Simulation summary

Within r2SCAN, Co3Pd7 in C2/m is found to have an elongation of the equilibrium shape of 1.021, a flatness of the equilibrium shape of 1, a share of the equilibrium shape on its main form of face of 36 %, a mean surface energy of the equilibrium shape of 1.61 J/m², a formation energy of a 5 nm particle of 0.190 eV per atom and a sphericity of the equilibrium shape of 0.93.
Sb_{Se} in ordered GeSe0.25S0.75 in P-1 was studied in r2SCAN+rVV10, against HSE06's band edges, where its defect's donor level, below the conduction-band bottom equals 1.58 eV, its defect's acceptor level, above the valence-band top equals 0.30 eV, its defect's deepest level, from the nearer band edge equals 0.30 eV, its peak of the defect's emission equals 1.12 eV and its defect's classical barrier to capture equals 1.50 eV.
Within r2SCAN, chromium aluminum carbide MAX phase in P6_3/mmc is found to have a density of 5.27 g/cm³, a cohesive energy of 4.68 eV/atom and a states at Fermi level of 0.435 per eV per atom. As measured, it has a density of 5.24 g/cm³ (211 MAX phase).
Within r2SCAN, cubic Ca2Sn in Fm-3m is found to have a shear modulus of 23 GPa and a Young's modulus of 57 GPa.